DLPNO-CCSD(T)/CBS//B3LYP-D4 plus ωB97M-V/SMD solvation with no outer waters and a literature proton hydration energy predicts that the aqueous speciation reaction [Si(C2H3O2)(OH)3] + H2O = [Si(C2H3O2)(OH)4]^- + H^+ (ligand, in any protonation state: acetate) (remark: the same calculation in ωB97M-V/SMD missed its lab check; the method's mean absolute error on like measurements is 4.4 log units) has a pKa at 25 °C of 10.3.
DLPNO-CCSD(T)/CBS//B3LYP-D4 plus ωB97M-V/SMD solvation with no outer waters and a literature proton hydration energy predicts that the aqueous-phase conversion of [AsO2(HO2)2]⁻ to [AsO2(HO2)2(OH)]²⁻ that consumes H2O and liberates H⁺ (ligand, in any protonation state: peroxide) (remark: the same calculation in ωB97M-V/SMD missed its lab check; the method's mean absolute error on like measurements is 4.4 log units) has a pKa at 25 °C of 16.3.
ωB97M-V/SMD//B3LYP-D4 with 12 explicit outer waters plus a DLPNO-CCSD(T) correction found without them gives the aqueous equilibrium [SiO(OH)3]⁻ ⇌ [SiO2(OH)2]²⁻ + H⁺ (remark: the same calculation in ωB97M-V/SMD missed its lab check; the method's mean absolute error on like measurements is 1.9 log units) a pKa at 25 °C of 13.3.
r2SCAN-D4/SMD//B3LYP-D4 with no outer waters and a literature proton hydration energy predicts that the aqueous equilibrium [NbOF3(OH)(H2O)]⁻ ⇌ [NbOF3(OH)2]²⁻ + H⁺ (remark: the same calculation in ωB97M-V/SMD missed its lab check; the method's mean absolute error on like measurements is 4.0 log units) has a pKa at 25 °C of 12.2.
ωB97M-V/SMD//B3LYP-D4 with no outer waters and a literature proton hydration energy gives aqueous dissociation ([Zn(C3H4N2)(H2O)5]^2+ = [Zn(C3H4N2)(OH)(H2O)3]^+ + H2O + H^+) (ligand, in any protonation state: pyrazole) (remark: this method missed its lab check; the method's mean absolute error on like measurements is 4.1 log units) a pKa at 25 °C of 6.7 and a standard Gibbs energy of reaction at 25 °C of 38.4 kJ/mol.
LC-ωPBE-D3(BJ)/SMD//B3LYP-D4 with no outer waters and a literature proton hydration energy gives the aqueous equilibrium [AlF(H2O)5]²⁺ ⇌ [AlF(OH)(H2O)4]⁺ + H⁺ (remark: the same calculation in ωB97M-V/SMD missed its lab check; the method's mean absolute error on like measurements is 4.1 log units) a pKa at 25 °C of 1.6.
PBE0-D3(BJ)/SMD//B3LYP-D4 with 12 explicit outer waters gives the ionization equilibrium [Co(C2HO4)(H2O)5]⁺ ⇌ H⁺ + [Co(C2O4)(H2O)4] + H2O in aqueous media (ligand, in any protonation state: oxalate) (remark: the same calculation in ωB97M-V/SMD missed its lab check; the method's mean absolute error on like measurements is 2.2 log units) a pKa at 25 °C of -2.8.
r2SCAN-D4/SMD//B3LYP-D4 with no outer waters and a literature proton hydration energy predicts that [Cu(NH3)(H2O)4]²⁺(aq) ⇌ [Cu(NH3)(OH)(H2O)3]⁺(aq) + H⁺(aq) (remark: the same calculation in ωB97M-V/SMD missed its lab check; the method's mean absolute error on like measurements is 4.0 log units) has a pKa at 25 °C of 4.1.
ωB97M-V/SMD//B3LYP-D4 with 12 explicit outer waters gives the ionization equilibrium [Ce(OH)2(H2O)5]⁺ ⇌ H⁺ + [Ce(OH)3(H2O)3] + H2O in aqueous media (remark: this method missed its lab check; the method's mean absolute error on like measurements is 1.6 log units) a pKa at 25 °C of 11.0 and a standard Gibbs energy of reaction at 25 °C of 62.6 kJ/mol.
r2SCAN-D4/SMD//B3LYP-D4 with no outer waters and a literature proton hydration energy gives the deprotonation of [RuF3(H2O)3] to [RuF3(OH)(H2O)2]⁻ and H⁺ in aqueous solution (remark: the same calculation in ωB97M-V/SMD missed its lab check; the method's mean absolute error on like measurements is 4.0 log units) a pKa at 25 °C of 6.2.
r2SCAN-D4/SMD//B3LYP-D4 with 12 explicit outer waters gives the aqueous equilibrium [NbOCl(OH)2(H2O)2] ⇌ [NbOCl(OH)3(H2O)]⁻ + H⁺ (remark: the same calculation in ωB97M-V/SMD missed its lab check; the method's mean absolute error on like measurements is 2.6 log units) a pKa at 25 °C of -0.2.
ωB97M-V/C-PCM//B3LYP-D4 with no outer waters and a literature proton hydration energy predicts that the aqueous equilibrium C6H10N3O2⁺ ⇌ C6H9N3O2 + H⁺ (ligand, in any protonation state: L-histidinate) (remark: the same calculation in ωB97M-V/SMD missed its lab check) has a pKa at 25 °C of 3.1.
ωB97M-V/SMD//B3LYP-D4 with 12 explicit outer waters gives the acid dissociation [Ni(C2H3O2)(H2O)5]⁺ ⇌ [Ni(C2H3O2)(OH)(H2O)4] + H⁺ in water (ligand, in any protonation state: acetate) (remark: this method missed its lab check; the method's mean absolute error on like measurements is 1.6 log units) a pKa at 25 °C of 8.6 and a standard Gibbs energy of reaction at 25 °C of 49.3 kJ/mol.
PBE0-D3(BJ)/SMD//B3LYP-D4 with 12 explicit outer waters predicts that the ionization equilibrium [Ag(NH2OH)(H2O)2]⁺ ⇌ H⁺ + [Ag(NH2OH)(OH)] + H2O in aqueous media (ligand, in any protonation state: hydroxylamine) (remark: the same calculation in ωB97M-V/SMD missed its lab check; the method's mean absolute error on like measurements is 2.2 log units) has a pKa at 25 °C of 8.0.
ωB97M-V/SMD//B3LYP-D4 with no outer waters and a literature proton hydration energy gives the ionization equilibrium C3H7NO2S ⇌ H⁺ + C3H6NO2S⁻ (aqueous) (ligand, in any protonation state: L-cysteinate) (remark: this method missed its lab check; the method's mean absolute error on like measurements is 3.0 log units) a pKa at 25 °C of 8.5 and a standard Gibbs energy of reaction at 25 °C of 48.7 kJ/mol.
PBE0-D3(BJ)/SMD//B3LYP-D4 with 12 explicit outer waters gives the aqueous equilibrium [Al(C3H3O4)(H2O)4]²⁺ ⇌ [Al(C3H2O4)(H2O)4]⁺ + H⁺ (ligand, in any protonation state: malonate) (remark: the same calculation in ωB97M-V/SMD missed its lab check; the method's mean absolute error on like measurements is 2.2 log units) a pKa at 25 °C of -3.3.
PBE0-D3(BJ)/SMD//B3LYP-D4 with no outer waters and a literature proton hydration energy gives the ionization equilibrium [Ge(OH)(H2O)3]⁺ ⇌ H⁺ + [Ge(OH)2(H2O)] + H2O in aqueous media (remark: the same calculation in ωB97M-V/SMD missed its lab check; the method's mean absolute error on like measurements is 4.1 log units) a pKa at 25 °C of -2.8.
ωB97M-V/SMD//B3LYP-D4 with 12 explicit outer waters plus a DLPNO-CCSD(T) correction found without them predicts that the acid ionization C6H14NO4⁺(aq) ⇌ H⁺(aq) + C6H13NO4(aq) (ligand, in any protonation state: bicinate) (remark: the method's mean absolute error on like measurements is 1.0 log units) has a pKa at 25 °C of -0.1.
ωB97M-V/SMD//B3LYP-D4 with no outer waters and a literature proton hydration energy gives the acid–base equilibrium C4H5O5⁻ ⇌ H⁺ + C4H4O5²⁻ in aqueous medium (ligand, in any protonation state: L-malate) (remark: this method missed its lab check; the method's mean absolute error on like measurements is 3.0 log units) a pKa at 25 °C of 9.0 and a standard Gibbs energy of reaction at 25 °C of 51.3 kJ/mol.
ωB97M-V/SMD//B3LYP-D4 with no outer waters and a literature proton hydration energy gives the aqueous-phase conversion of [Ge(HO2)(OH)4]⁻ to [Ge(HO2)(OH)5]²⁻ that consumes H2O and liberates H⁺ (ligand, in any protonation state: peroxide) (remark: this method missed its lab check; the method's mean absolute error on like measurements is 4.1 log units) a pKa at 25 °C of 17.0 and a standard Gibbs energy of reaction at 25 °C of 97.3 kJ/mol.
r2SCAN-D4/SMD//B3LYP-D4 with no outer waters and a literature proton hydration energy gives [Ta(OH)3(H2O)3]²⁺(aq) ⇌ [Ta(OH)4(H2O)2]⁺(aq) + H⁺(aq) (remark: the same calculation in ωB97M-V/SMD missed its lab check; the method's mean absolute error on like measurements is 4.0 log units) a pKa at 25 °C of -8.5.
ωB97M-V/SMD//B3LYP-D4 with no outer waters and a literature proton hydration energy gives the aqueous equilibrium [Ni(C6H6O7)(H2O)3] ⇌ [Ni(C6H5O7)(H2O)3]⁻ + H⁺ (ligand, in any protonation state: citrate) (remark: this method missed its lab check; the method's mean absolute error on like measurements is 4.1 log units) a pKa at 25 °C of 2.3 and a standard Gibbs energy of reaction at 25 °C of 13.3 kJ/mol.
ωB97M-V/SMD//B3LYP-D4 with 12 explicit outer waters gives [In(H3SiO4)(H2O)5]²⁺(aq) ⇌ [In(H3SiO4)(OH)(H2O)4]⁺(aq) + H⁺(aq) (ligand, in any protonation state: silicate) (remark: this method missed its lab check; the method's mean absolute error on like measurements is 1.6 log units) a pKa at 25 °C of 1.8 and a standard Gibbs energy of reaction at 25 °C of 10.1 kJ/mol.
LC-ωPBE-D3(BJ)/SMD//B3LYP-D4 with no outer waters and a literature proton hydration energy gives the aqueous equilibrium [Ni(C2H4NO2)(H2O)4]⁺ ⇌ [Ni(C2H4NO2)(OH)(H2O)3] + H⁺ (ligand, in any protonation state: glycinate) (remark: the same calculation in ωB97M-V/SMD missed its lab check; the method's mean absolute error on like measurements is 4.1 log units) a pKa at 25 °C of 15.5.